Computed values

| formula | symmetry | case | functional | remark | result |
|---|---|---|---|---|---|
| cobalt metal (Co) | P6₃/mmc | under (112̄2)[112̄3̄] shear, all other stress components relaxed | PBEsol | - | stored elastic energy under 1.4% shear deformation 0.9 meV atom⁻¹; stored elastic energy under 3.5% shear deformation 5.5 meV atom⁻¹; stored elastic energy under 7% shear deformation 21.3 meV atom⁻¹; stored elastic energy under 8.8% shear deformation 32.3 meV atom⁻¹; stored elastic energy under 10.5% shear deformation 44.6 meV atom⁻¹; stored elastic energy under 11.2% shear deformation 50.0 meV atom⁻¹ |
| platinum monosilicide (PtSi) | Pnma | MnP-type, b < a < c, (101)[010] shear, all other stress components relaxed | r2SCAN | in r2SCAN the structure is unstable, or nearly so, even before it's strained | stored elastic energy under 1.4% shear deformation 0.6 meV atom⁻¹; stored elastic energy under 3.5% shear deformation 3.8 meV atom⁻¹; stored elastic energy under 7% shear deformation 14.7 meV atom⁻¹; stored elastic energy under 10.5% shear deformation 31.0 meV atom⁻¹; stored elastic energy under 12.2% shear deformation 40.7 meV atom⁻¹; stored elastic energy under 14% shear deformation 50.9 meV atom⁻¹ |
| PtAl2 | Fm-3m | fluorite-type structure, in biaxial tension in (110), equal strains in the plane, free along its normal | r2SCAN | past the first instability in r2SCAN | stored elastic energy when biaxially strained by 4% 25.3 meV atom⁻¹; stored elastic energy when biaxially strained by 4.5% 30.9 meV atom⁻¹; stored elastic energy when biaxially strained by 5% 36.5 meV atom⁻¹; stored elastic energy when biaxially strained by 5.5% 42.2 meV atom⁻¹; stored elastic energy when biaxially strained by 6% 47.5 meV atom⁻¹ |
| InAs | F-43m | in shear on (111) along [-1-12], other stresses relaxed | r2SCAN | - | stored elastic energy under 21% shear deformation 102.6 meV atom⁻¹; stored elastic energy under 24.5% shear deformation 139.9 meV atom⁻¹; stored elastic energy under 28% shear deformation 181.4 meV atom⁻¹; stored elastic energy under 31.5% shear deformation 224.8 meV atom⁻¹; stored elastic energy under 35% shear deformation 268.7 meV atom⁻¹; stored elastic energy under 38.5% shear deformation 310.5 meV atom⁻¹ |
| Ru | P63/mmc | ordered alloy with S on 1 of 16 Ru sites, neutral Ru15S cell of symmetry Pm, in tension along [0001], other stresses relaxed | r2SCAN | the cell distorts with no load, and only one orientation of that was followed | E_strain at tensile strain ε = 1% 1.8 meV atom⁻¹; E_strain at tensile strain ε = 2.5% 11.2 meV atom⁻¹; E_strain at tensile strain ε = 5% 42.9 meV atom⁻¹; E_strain at tensile strain ε = 7.5% 91.1 meV atom⁻¹; E_strain at tensile strain ε = 8.8% 119.6 meV atom⁻¹; E_strain at tensile strain ε = 9.4% 134.7 meV atom⁻¹ |